Mo3 S8 V1 (space group P6̄m2), ε_biax = -0.75% in the (0001) plane by rev-vdW-DF2 → relative change in the (0001) interplanar spacing 0.327 %
Ti2GaC (space group R3m), +2% uniaxial strain along [1-100] by r²SCAN+SOC → theoretical E_gap 0.00 eV
Ti3Pt2NiSi3 (space group P3m1), +2% uniaxial strain along [11-20] by DFT-r2SCAN → E(ε) − E(0) 4.151 meV atom⁻¹, applied uniaxial stress (σ > 0 for tension) 4.331 GPa
Mo1 Ru3 (space group Pmm2) by PET-OMat-S (machine-learned potential) → volume per atom 14.2 Å3/atom
CrTi3P4 (space group P2/m) by DFT-r2SCAN (remark: not the ground state) → magnetic moment 0.42 μB/atom
Li3Y3Pd2PtSi3 (space group Cm), Cm order by LC-ωPBE → theoretical E_gap 4.78 eV
Pb5SnS6 (space group P2/m), at 3 GPa by DFT-HSE06 → theoretical E_gap 0.27 eV
In5 Ru6 Sn1 (space group Cmmm), ε_biax = -2% in the (001) plane by DFT-PBEsol → volume per atom 15.9 Å3/atom
ordered Y₃Sc₀.₅Ga₀.₅N₄ (space group P2/m) by r²SCAN0 → theoretical smallest direct gap 2.310 eV
Cr1 Ga1 Ir1 Ru1 (space group R3m), under uniaxial strain of +2% in the [11̄00] direction, other dimensions fixed by PET-OMat-S (machine-learned potential) → E(ε) − E(0) 6.458 meV atom⁻¹, applied uniaxial stress (σ > 0 for tension) 7.330 GPa
SrLaFeSnO6 (space group Pc) by DFT-r2SCAN (remark: not the ground state) → CBM effective mass 1.60 m0
O8 Sr3 V2 (space group R3̄m) by DFT-HSE06 → enthalpy of formation -2.99 eV per atom
berndtite (SnS₂) (space group P3̄m1), +1.2% shear, axes [11̄00] and [112̄0] by GLLB-SC (remark: doubtful) → m_h* (harmonic average over directions) 0.625 m0
Co2 Cu3 Mo3 (space group R32), with the lattice vectors of Mo₃Rh₂Cu₃ by SCAN → density of electronic states g(E) within roughly 0.2 eV on either side of the Fermi level 0.626 states/eV per atom, near-E_F spin polarization -18.13 %, largest single-site spin moment (m_max) 1.531 Bohr magnetons
Cs3 Fe1 Se4 (space group I4/mmm) by SCAN+rVV10 (remark: not the ground state) → magnetic moment 0.62 μB/atom
Ba3SrCo2O9 (space group P-3m1) by DFT-r2SCAN → magnetic moment 0.27 μB/atom
Ag1 Ni2 S4 V1 (space group P4̄2m) by DFT-PBEsol → lattice constant a 5.258 Å, lattice constant c 5.683 Å, density 4.275 g/cm^3, mean nearest-neighbour distance 2.238 Å, distance from nickel to the closest atom in its first coordination shell 2.200 Å, maximum first-shell bond length around nickel 2.200 Å
Pt2 S3 (space group R3̄m), P = 4.5 GPa by r²SCAN+D3(BJ) → lattice constant a 3.550 Å, lattice constant c 45.67 Å, density 9.720 g/cm^3, mean nearest-neighbour distance 2.343 Å, distance from sulfur to the closest atom in its first coordination shell 2.295 Å, maximum first-shell bond length around sulfur 2.382 Å
Mo4 Re1 S9 Te1 (space group Cm) by mBEEF (remark: doubtful: it includes the strain energy of another functional's geometry) → enthalpy of formation -0.61 eV per atom
Cl6 N1 O2 P1 (space group C2/m) by DFT (LDA) → theoretical smallest direct gap 0.535 eV
MnPt2Ni3 (space group Pmmm) by PET-OMat-S (machine-learned potential) → isotropic shear modulus μ (Hill approximation) 77.61 GPa, VRH-averaged elastic modulus E 203.0 GPa, Poisson's ratio (Hill) 0.308, speed of sound (longitudinal, polycrystalline) 4.576 km/s, polycrystalline shear wave velocity 2.412 km/s, elastic Debye temperature θ_D 342.4 K
Ba2SrRu3O9 (space group R-3m) by rSCAN → density of electronic states g(E) within roughly 0.4 eV on either side of the Fermi level 0.591 states/eV per atom
Mo5 N3 Nb1 (space group P3m1) by DFT-HSE06 → volume per atom 12.0 Å3/atom
Co1 Cr1 O6 Y2 (space group R3̄), with the lattice vectors of La₂CoCrO₆ by SevenNet-l3i5 (machine-learned potential) → elastic constant C11 213.6 GPa, elastic constant C12 131.0 GPa, elastic constant C13 41.69 GPa, elastic constant C33 97.98 GPa, elastic constant C44 -9.00 GPa
Al6 Co1 Cu3 Ni2 (space group Pm) by PET-OMat-S (machine-learned potential) → enthalpy of formation -0.43 eV per atom
Cd1 Cr1 Pt2 (space group P4/mmm), with the lattice vectors of CrPt₂Ag by DFT-HSE06 → magnetic moment 0.00 μB/atom
In1 Mg1 Ni1 Pt1 (space group F4̄3m), under uniaxial strain of +2% in the [111] direction by optB88-vdW → volume per atom 16.4 Å3/atom
Fe2 O7 P2 (space group C2/m) by DFT (LDA) → magnetic moment 0.73 μB/atom
O3 Pb1 Zn1 (space group R32) by DFT-PBEsol → density of electronic states g(E) within roughly 0.2 eV on either side of the Fermi level 0.257 states/eV per atom, isotropic shear modulus μ (Hill approximation) 43.99 GPa, VRH-averaged elastic modulus E 119.9 GPa, elastic constant C11 237.8 GPa, elastic constant C12 137.4 GPa, elastic constant C13 98.38 GPa
Fe1 In1 Ir2 (space group Fm3̄m), with the lattice vectors of MgFeIr₂ by DFT-HSE06 → theoretical E_gap 0.00 eV
thortveitite-type Mn₂V₂O₇, ε_biax = -1.6% in the (001) plane by r²SCAN+rVV10 → magnetic moment 0.91 μB/atom
Al4 As3 Cd1 Sb1 Se1 (space group Pm) by DFT-PBEsol → m_h* (harmonic average over directions) 0.267 m0